1. AlCoNiRh (space group Pmmm): HSE06 hybrid DFT (remark: doubtful: the cell and its end members may not have kept one structure) energy of mixing ΔE$_{mix}$ (reference states: AlCo$_2$Ni and AlRh$_2$Ni, both in space group P4/mmm) -118.1 meV atom⁻¹